First-principles data

At the r2SCAN+U level, Ba3Ta2VO9 in #164 (for T = 300 K) shows a lattice contribution to the thermal conductivity of 7.2 W m⁻¹ K⁻¹, a phonon thermal conductivity of the isotopically pure crystal of 7.3 W m⁻¹ K⁻¹, a phonon thermal conductivity for a grain size of 100 nm of 4.8 W m⁻¹ K⁻¹, a lattice thermal diffusivity of 2.9 mm²/s, a constant-volume volumetric heat capacity ρc_v of 2.45 MJ/(m³ K) and a heat-capacity-weighted anharmonic phonon linewidth as a percentage of frequency of 1.3. At the DFT (r2SCAN) level, CdGeO3 ilmenite in #148 (for T = 600 K) shows a lattice contribution to the thermal conductivity of 4.3 W m⁻¹ K⁻¹, a phonon thermal conductivity of the isotopically pure crystal of 4.3 W m⁻¹ K⁻¹, a phonon thermal conductivity for a grain size of 100 nm of 3.2 W m⁻¹ K⁻¹, a lattice thermal diffusivity of 1.3 mm²/s, a constant-volume volumetric heat capacity ρc_v of 3.38 MJ/(m³ K) and a heat-capacity-weighted anharmonic phonon linewidth as a percentage of frequency of 4.0. According to r2SCAN+U, MgCr2O4 in #63 (for T = 600 K) has a lattice contribution to the thermal conductivity of 5.5 W m⁻¹ K⁻¹, a phonon thermal conductivity of the isotopically pure crystal of 5.6 W m⁻¹ K⁻¹, a phonon thermal conductivity for a grain size of 100 nm of 4.5 W m⁻¹ K⁻¹, a lattice thermal diffusivity of 1.4 mm²/s, a constant-volume volumetric heat capacity ρc_v of 4.05 MJ/(m³ K) and a heat-capacity-weighted anharmonic phonon linewidth as a percentage of frequency of 4.7. At the r2SCAN+rVV10 level, K3BS3 in #14 (for T = 300 K) shows a lattice contribution to the thermal conductivity of 0.62 W m⁻¹ K⁻¹, a phonon thermal conductivity of the isotopically pure crystal of 0.62 W m⁻¹ K⁻¹, a phonon thermal conductivity for a grain size of 100 nm of 0.59 W m⁻¹ K⁻¹, a lattice thermal diffusivity of 0.43 mm²/s, a constant-volume volumetric heat capacity ρc_v of 1.43 MJ/(m³ K) and a heat-capacity-weighted anharmonic phonon linewidth as a percentage of frequency of 6.2. At the r2SCAN+rVV10 level, AuAlSe2 in #84 (for T = 600 K) shows a lattice contribution to the thermal conductivity of 1.2 W m⁻¹ K⁻¹, a phonon thermal conductivity of the isotopically pure crystal of 1.2 W m⁻¹ K⁻¹, a phonon thermal conductivity for a grain size of 100 nm of 0.98 W m⁻¹ K⁻¹, a lattice thermal diffusivity of 0.78 mm²/s, a constant-volume volumetric heat capacity ρc_v of 1.48 MJ/(m³ K) and a heat-capacity-weighted anharmonic phonon linewidth as a percentage of frequency of 4.4. According to r2SCAN+rVV10, Ba3AlS4Br in #62 (for T = 300 K) has a phonon thermal conductivity along the a axis of 0.80 W m⁻¹ K⁻¹, a lattice thermal conductivity along the b axis of 0.96 W m⁻¹ K⁻¹ and a phonon thermal conductivity parallel to c of 0.84 W m⁻¹ K⁻¹. At the DFT (r2SCAN) level, Ti2Ru3Sb2 in R3m (at 300 K) shows a lattice contribution to the thermal conductivity of 11 W m⁻¹ K⁻¹, a phonon thermal conductivity of the isotopically pure crystal of 12 W m⁻¹ K⁻¹, a phonon thermal conductivity for a grain size of 100 nm of 6.9 W m⁻¹ K⁻¹, a lattice thermal diffusivity of 5.0 mm²/s, a constant-volume volumetric heat capacity ρc_v of 2.29 MJ/(m³ K) and a heat-capacity-weighted anharmonic phonon linewidth as a percentage of frequency of 0.39. According to r2SCAN+rVV10, Rb2YBiSe4 in #10 (for T = 600 K) has a phonon thermal conductivity along the a axis of 1.1 W m⁻¹ K⁻¹, a lattice thermal conductivity along the b axis of 1.2 W m⁻¹ K⁻¹ and a phonon thermal conductivity parallel to c of 0.80 W m⁻¹ K⁻¹. According to DFT (r2SCAN), BaBiO(BO3) in Pnma (at 300 K) has a lattice contribution to the thermal conductivity of 2.4 W m⁻¹ K⁻¹, a phonon thermal conductivity of the isotopically pure crystal of 2.5 W m⁻¹ K⁻¹, a phonon thermal conductivity for a grain size of 100 nm of 1.9 W m⁻¹ K⁻¹, a lattice thermal diffusivity of 1.2 mm²/s, a constant-volume volumetric heat capacity ρc_v of 1.96 MJ/(m³ K) and a heat-capacity-weighted anharmonic phonon linewidth as a percentage of frequency of 2.8. According to DFT (r2SCAN), Ba2Cu2GaF12 in #2 (for T = 300 K) has a lattice contribution to the thermal conductivity of 1.7 W m⁻¹ K⁻¹, a phonon thermal conductivity of the isotopically pure crystal of 1.8 W m⁻¹ K⁻¹, a phonon thermal conductivity for a grain size of 100 nm of 1.5 W m⁻¹ K⁻¹, a lattice thermal diffusivity of 0.64 mm²/s, a constant-volume volumetric heat capacity ρc_v of 2.72 MJ/(m³ K) and a heat-capacity-weighted anharmonic phonon linewidth as a percentage of frequency of 3.8. According to DFT (r2SCAN), Sc2Se2S in Immm (at 600 K) has a phonon thermal conductivity along the a axis of 5.6 W m⁻¹ K⁻¹, a lattice thermal conductivity along the b axis of 4.7 W m⁻¹ K⁻¹ and a phonon thermal conductivity parallel to c of 2.5 W m⁻¹ K⁻¹. At the DFT (r2SCAN) level, Ba4MnGa2S6F4 in Cmce (at 300 K) shows a lattice contribution to the thermal conductivity of 1.7 W m⁻¹ K⁻¹, a phonon thermal conductivity of the isotopically pure crystal of 1.7 W m⁻¹ K⁻¹, a phonon thermal conductivity for a grain size of 100 nm of 1.3 W m⁻¹ K⁻¹, a lattice thermal diffusivity of 0.97 mm²/s, a constant-volume volumetric heat capacity ρc_v of 1.76 MJ/(m³ K) and a heat-capacity-weighted anharmonic phonon linewidth as a percentage of frequency of 5.5. According to DFT (r2SCAN), SrLa2O4 in #62 (for T = 300 K) has a phonon thermal conductivity along the a axis of 1.3 W m⁻¹ K⁻¹, a lattice thermal conductivity along the b axis of 2.5 W m⁻¹ K⁻¹ and a phonon thermal conductivity parallel to c of 1.2 W m⁻¹ K⁻¹. At the DFT (r2SCAN) level, Ge(TeO3)2 in #14 (for T = 300 K) shows a phonon thermal conductivity along the a axis of 11 W m⁻¹ K⁻¹, a lattice thermal conductivity along the b axis of 4.6 W m⁻¹ K⁻¹ and a phonon thermal conductivity parallel to c of 7.3 W m⁻¹ K⁻¹. At the r2SCAN+U level, MgZnV4O10 in #38 (for T = 300 K) shows a lattice contribution to the thermal conductivity of 4.1 W m⁻¹ K⁻¹, a phonon thermal conductivity of the isotopically pure crystal of 4.1 W m⁻¹ K⁻¹, a phonon thermal conductivity for a grain size of 100 nm of 3.1 W m⁻¹ K⁻¹, a lattice thermal diffusivity of 1.7 mm²/s, a constant-volume volumetric heat capacity ρc_v of 2.39 MJ/(m³ K) and a heat-capacity-weighted anharmonic phonon linewidth as a percentage of frequency of 3.0. According to DFT (r2SCAN), trirutile Al2TeO6 (for T = 300 K) has a phonon thermal conductivity along the a axis of 31 W m⁻¹ K⁻¹, a lattice thermal conductivity along the b axis of 31 W m⁻¹ K⁻¹ and a phonon thermal conductivity parallel to c of 36 W m⁻¹ K⁻¹. At the DFT (r2SCAN) level, CeVO4Cl in #12 (for T = 600 K) shows a phonon thermal conductivity along the a axis of 1.7 W m⁻¹ K⁻¹, a lattice thermal conductivity along the b axis of 1.3 W m⁻¹ K⁻¹ and a phonon thermal conductivity parallel to c of 1.9 W m⁻¹ K⁻¹. According to DFT (r2SCAN), FeAl2Se3S in #1 (for T = 600 K) has a lattice contribution to the thermal conductivity of 3.3 W m⁻¹ K⁻¹, a phonon thermal conductivity of the isotopically pure crystal of 3.4 W m⁻¹ K⁻¹, a phonon thermal conductivity for a grain size of 100 nm of 2.2 W m⁻¹ K⁻¹, a lattice thermal diffusivity of 2.0 mm²/s, a constant-volume volumetric heat capacity ρc_v of 1.70 MJ/(m³ K) and a heat-capacity-weighted anharmonic phonon linewidth as a percentage of frequency of 2.4. At the DFT (r2SCAN) level, B20 CoSi (for T = 300 K) shows a lattice contribution to the thermal conductivity of 16 W m⁻¹ K⁻¹, a phonon thermal conductivity of the isotopically pure crystal of 16 W m⁻¹ K⁻¹, a phonon thermal conductivity for a grain size of 100 nm of 11 W m⁻¹ K⁻¹, a lattice thermal diffusivity of 4.7 mm²/s, a constant-volume volumetric heat capacity ρc_v of 3.32 MJ/(m³ K) and a heat-capacity-weighted anharmonic phonon linewidth as a percentage of frequency of 0.71. When it is measured, the thermal conductivity is 19 W/(m K). According to r2SCAN+U, CoSc2O4 in #227 (for T = 300 K) has a lattice contribution to the thermal conductivity of 19 W m⁻¹ K⁻¹, a phonon thermal conductivity of the isotopically pure crystal of 19 W m⁻¹ K⁻¹, a phonon thermal conductivity for a grain size of 100 nm of 9.0 W m⁻¹ K⁻¹, a lattice thermal diffusivity of 7.0 mm²/s, a constant-volume volumetric heat capacity ρc_v of 2.68 MJ/(m³ K) and a heat-capacity-weighted anharmonic phonon linewidth as a percentage of frequency of 1.5. According to DFT (r2SCAN), Zn3InGaO6 in #160 (for T = 300 K) has a lattice contribution to the thermal conductivity of 23 W m⁻¹ K⁻¹, a phonon thermal conductivity of the isotopically pure crystal of 24 W m⁻¹ K⁻¹, a phonon thermal conductivity for a grain size of 100 nm of 11 W m⁻¹ K⁻¹, a lattice thermal diffusivity of 8.3 mm²/s, a constant-volume volumetric heat capacity ρc_v of 2.78 MJ/(m³ K) and a heat-capacity-weighted anharmonic phonon linewidth as a percentage of frequency of 1.2. According to r2SCAN+U, CoAlO3 in #148 (for T = 600 K) has a phonon thermal conductivity along the a axis of 18 W m⁻¹ K⁻¹, a lattice thermal conductivity along the b axis of 18 W m⁻¹ K⁻¹ and a phonon thermal conductivity parallel to c of 17 W m⁻¹ K⁻¹. At the r2SCAN+rVV10 level, Ba4TeSeI2 in #10 (for T = 300 K) (remark: metallic, and in good metals electrons carry most of the heat; the lattice part leaves out scattering by electrons, so may be too high) shows a phonon thermal conductivity along the a axis of 5.9 W m⁻¹ K⁻¹, a lattice thermal conductivity along the b axis of 6.2 W m⁻¹ K⁻¹ and a phonon thermal conductivity parallel to c of 5.3 W m⁻¹ K⁻¹. According to DFT (r2SCAN), rosiaite (PbSb2O6) (for T = 300 K) has a phonon thermal conductivity along the a axis of 7.1 W m⁻¹ K⁻¹, a lattice thermal conductivity along the b axis of 7.1 W m⁻¹ K⁻¹ and a phonon thermal conductivity parallel to c of 2.4 W m⁻¹ K⁻¹.